Simulation summary

* CH3CHCH adsorbed on the Ir(100) surface: rev-vdW-DF2 (remark: this method missed its lab check; some starts fell apart, so it may be short-lived) reaction energy of formation from gaseous CH4 and gaseous H2 1.50 eV
* Ru(cyclo[CCHCHCHCH]) adsorbed on Al/Ru-terminated RuAl(110): rev-vdW-DF2 (remark: this method missed its lab check; an adsorbate's ring lies on the surface, and has nearly left its metal) E_f [reference phases: Ru(s), CH4(g), H2(g)] 5.47 eV
* CHCHCCHCCH adsorbed on the Rh(100) surface: rev-vdW-DF2 (remark: this method missed its lab check) reaction energy of formation from gaseous CH4 and gaseous H2 4.99 eV
* atomic H adsorbed on Si-terminated C54-TiSi2(111) precovered with 1.7 C6H6 per nm², 1.82 nm² cell: rev-vdW-DF2 (remark: this method missed its lab check on clean surfaces) formation energy referenced to gas-phase H2 -0.25 eV
* a Si vacancy near the interface of pseudomorphic Si0.5Ge0.5 on Si(001), 4.8 Å into the Si from interface 1, at a site bonded to 4 Si, Fermi level at the VBM of Si0.5Ge0.5, against Si: DFT (r2SCAN) (remark: one site in one model; not checked against measurements) formation energy (q = +1) 4.38 eV, formation energy (q = 0) 4.02 eV, formation energy (q = -1) 4.06 eV, formation energy (q = -2) 4.20 eV
* CH3CH(CH3)N on Al-terminated NiAl(100): rev-vdW-DF2 (remark: this method missed its lab check) formation energy taking CH4(g), NH3(g) and H2(g) as reference states 0.91 eV
* interstitial H in amorphous In-Y oxide (In:Y = 5:1), mean over sites, Fermi level at the conduction band minimum, against ½H2: hybrid DFT (HSE06) (remark: a learned potential made the glass; not checked against measurements; some of its traps are shallow in r2SCAN, and may ionise in a larger cell) defect formation energy, q = -1 0.65 eV
* S_O near the interface of monolayer MoS2 capped with amorphous Al2O3, 1.4 Å into the amorphous Al2O3 from interface 1, at a site bonded to 3 Al, Fermi level at the VBM of monolayer MoS2, against orthorhombic S8 and O2 molecules: HSE06+D3(BJ) (remark: one site in one model; not converged with the cell's size; not checked against measurements) formation energy (q = 0) 3.04 eV
* an O vacancy near the interface of amorphous La2O3 on amorphous SiO2, 2.4 Å into the amorphous La2O3 from interface 1, at a site bonded to 3 La, Fermi level at the VBM of amorphous La2O3, against O2 molecules: HISS (remark: one site in one model; not checked against measurements) formation energy (q = +1) 1.47 eV, formation energy (q = 0) 5.85 eV, formation energy (q = -1) 10.70 eV
* P(CH3)2 adsorbed on Al/Cu-terminated η2-CuAl(001) (axes b < c < a): RPBE//rev-vdW-DF2 (remark: the same calculation in rev-vdW-DF2 missed its lab check) formation energy taking CH4(g), PH3(g) and H2(g) as reference states 0.25 eV
* H adatom on Al/Sc-terminated Al3Sc(111) at an initial I coverage of 6.0 nm⁻², lateral cell area: 1.16 nm²: r2SCAN+rVV10//rev-vdW-DF2 (remark: the same calculation in rev-vdW-DF2 missed its lab check on clean surfaces) formation energy referenced to gas-phase H2 -0.38 eV, coverage-induced change in adsorption energy from the clean surface (positive if weaker) 0.13 eV
* SiH3SiH2SiH2 adsorbed on Si-terminated TaSi2(10-12) precovered with 9.2 Cl per nm², 1.53 nm² cell: optB88-vdW//rev-vdW-DF2 (remark: the same calculation in rev-vdW-DF2 missed its lab check on clean surfaces; the surface itself rearranges; the layer rearranges into a higher form than its reference, and a lower one may exist; the layer has a lower arrangement that the search missed; may include a further rebuilding of the surface; the layer is metastable) reaction energy of formation from gaseous SiH4 and gaseous H2 0.76 eV
* a-InGaZnO (In:Ga:Zn = 1:3:6) with one O atom replaced by F, n-type limit (EF at the CBM), ½F2 and ½O2 reservoirs, O site with pre-defect bonds Zn–O 1.92 and 1.97 Å, Ga–O 2.03 Å, In–O 2.23 Å: hybrid DFT (HSE06) (remark: a learned potential made the glass; not checked against measurements; one site in one model; a lower form of another sort isn't counted) defect formation energy, q = +1 -0.52 eV
* Cl on O's site in amorphous In-Zn oxide (In:Zn = 1:1), at an O site originally bonded to In at 2.08 Å, In at 2.12 Å, In at 2.15 Å, Fermi level at the conduction band minimum, against ½Cl2 and ½O2: DD-PBE0 (remark: a learned potential made the glass; not checked against measurements; one site in one model; may include the glass's own relaxation; includes a lasting rearrangement of the glass) defect formation energy, q = +1 1.31 eV
* Co(CO)2* on Al/Co-terminated CoAl(110) precovered with 6.6 Al(CH3)/nm², lateral cell area: 0.91 nm²: rev-vdW-DF2 (remark: this method missed its lab check on clean surfaces; the layer rearranges into a higher form than its reference, and a lower one may exist; an adsorbed state may be short-lived) reaction energy to form it from solid cobalt and gaseous CH4, H2O and H2 2.53 eV
* Cl_O in amorphous Ga-Zn oxide (Ga:Zn = 5:1), at an O site with original Ga–O bond lengths of 1.79, 1.88 and 1.91 Å, EF at the CBM, referenced to ½Cl2 and ½O2: DD-PBE0 (remark: a learned potential made the glass; not checked against measurements; one site in one model; the ion has left its site, so it's more like an interstitial near a neutral vacancy) defect formation energy, q = -1 1.54 eV
* Ga_Al near the Al2O3/Al0.25Ga0.75N(0001) interface, 3.1 Å into the amorphous Al2O3 from interface 2, the N face, (000-1), of Al0.25Ga0.75N against Al2O3, at a site bonded to 4 O, Fermi level at the VBM of Al0.25Ga0.75N, against α-Ga and fcc Al: HISS (remark: one site in one model; a hybrid's energy for a metal is a doubtful reference; not checked against measurements) formation energy (q = 0) 3.29 eV
* H_i near the a-HfO2/a-Al2O3 interface, 1.9 Å inside a-Al2O3 from interface 1, coordinated by 1 O (q = +1) or 2 Al (q = -1), EF = EV of a-HfO2, H2 molecule reference: DFT (r2SCAN) (remark: one site in one model; the H stays a proton, with its electrons on the stack's own atoms; not checked against measurements) formation energy (q = 0) 1.97 eV
* atomic Ni adsorbed on Ni/Si-terminated NiSi(010) (axes b < a < c): RPBE//rev-vdW-DF2 (remark: the same calculation in rev-vdW-DF2 missed its lab check) E_f vs. bulk Ni -0.47 eV
* adsorbed HfH(NH2)Cl2 on Hf/N-terminated HfN(100): rev-vdW-DF2 (remark: this method missed its lab check) reaction energy to form it from solid hafnium and gaseous HCl, NH3 and H2 -7.35 eV
* NiCl adsorbed on Ni-terminated δ-Ni2Si(100) (axes b < a < c) precovered with 22.9 Ni per nm², lateral cell area: 1.05 nm²: r2SCAN+rVV10//rev-vdW-DF2 (remark: the same calculation in rev-vdW-DF2 missed its lab check on clean surfaces; may include the slab's own magnetism) E_f [reference phases: Ni(s), HCl(g), H2(g)] -1.68 eV, coverage-induced change in adsorption energy from the clean surface (positive if weaker) -0.23 eV
* adsorbed CH3CCH2 on Si/Ti-terminated Ti5Si3(0001): rev-vdW-DF2 (remark: this method missed its lab check; the program warned about an electronic state; some starts fell apart, so it may be short-lived) reaction energy of formation from gaseous CH4 and gaseous H2 1.08 eV
* Cl_O in a-InGaZnO4 (cooling rate 270 K/ps), on O site, pre-defect bond distances to Ga/In/In = 1.82/2.14/2.32 Å, EC − EF = 0, w.r.t. ½Cl2 and ½O2: HSE06 (relaxed in HSE06) (remark: a learned potential made the glass; not checked against measurements; one site in one model; includes a lasting rearrangement of the glass) defect formation energy, q = +1 1.43 eV
* near-interface V_O in a Hf0.5Zr0.5O2/SiO2/Si(001) heterostructure, 1.0 Å into the amorphous SiO2 from interface 4, the lower (001) face of Si against SiO2, at a site bonded to 2 Si, Fermi level at the VBM of Si, against O2 molecules: HISS (remark: one site in one model; not checked against measurements) formation energy (q = +1) 6.13 eV, formation energy (q = 0) 5.33 eV
* CH3N(CH2)CH2CH2N adsorbed on Co/Si-terminated CoSi2(110): optB88-vdW//rev-vdW-DF2 (remark: the same calculation in rev-vdW-DF2 missed its lab check) formation energy taking CH4(g), NH3(g) and H2(g) as reference states 2.59 eV
* interstitial O near the interface of HfO2/SiO2 on Si(001) (model 2), 3.2 Å into the amorphous HfO2 from interface 3, the second interface of SiO2 with HfO2, bonded to 1 Hf + 1 Si at charge -2, Fermi level at the VBM of Si, against O2 molecules: hybrid DFT (HSE06) (remark: one site in one model; includes a wider rearrangement of the stack; the defect moves or rebonds away from this site; not checked against measurements) formation energy (q = -2) -2.17 eV
* V_In near the HfO2/In-terminated InAs(001) interface, 0.2 Å into the InAs from interface 2, the lower cation-terminated (001) face of InAs against HfO2, at a site bonded to 2 As + 3 O, Fermi level at the VBM of InAs, against tetragonal In: HISS (remark: one site in one model; includes a wider rearrangement of the stack; the defect moves or rebonds away from this site; a hybrid's energy for a metal is a doubtful reference; not checked against measurements) formation energy (q = -1) 3.21 eV, formation energy (q = -2) 4.03 eV
* Sn_In near the a-Al2O3/a-In3GaZn2O8 interface, 2.4 Å into the amorphous In3GaZn2O8 from interface 1, at a site bonded to 5 O, Fermi level at the VBM of amorphous In3GaZn2O8, against grey Sn and tetragonal In: hybrid DFT (HSE06) (remark: one site in one model; a hybrid's energy for a metal is a doubtful reference; not checked against measurements) formation energy (q = +1) -2.25 eV
* interstitial H near the interface of nitrided SiO2 on 4H-SiC(11-20), 4.9 Å into the amorphous SiO2 from interface 2, bonded to 1 O at charge +1, bonded to 1 Si at charge -1, Fermi level at the VBM of 4H-SiC, against H2 molecules: HISS (remark: one site in one model; not checked against measurements) formation energy (q = +1) -0.60 eV, formation energy (q = 0) 2.34 eV
* P on Si's site near the interface of SiO2 on Si(001) (model 3), 1.5 Å into the amorphous SiO2 from interface 2, at a site bonded to 4 O, Fermi level at the VBM of Si, against black P and Si: DFT (r2SCAN) (remark: one site in one model; not checked against measurements) formation energy (q = +1) 3.26 eV
* CHOH on EtCp-precovered Mo(110) (2.3 EtCp/nm²), lateral cell area: 1.75 nm²: RPBE//rev-vdW-DF2 (remark: the same calculation in rev-vdW-DF2 missed its lab check on clean surfaces) formation energy taking CH4(g), H2O(g) and H2(g) as reference states 2.36 eV
* a-In-Ga-Zn-O (In:Ga:Zn = 1:3:2) containing an O_i defect, at a site where it rests at charge 0 as a peroxide ion, with O bonded to Ga at 1.94 Å, Ga at 2.12 Å, and O bonded to Zn at 2.02 Å, Ga at 2.16 Å, Zn at 2.19 Å, Fermi level at the conduction band minimum, against ½O2: DD-PBE0 (remark: a learned potential made the glass; not checked against measurements, and a related check on crystals missed; one site in one model) defect formation energy, q = 0 0.98 eV, defect formation energy, q = -2 -3.42 eV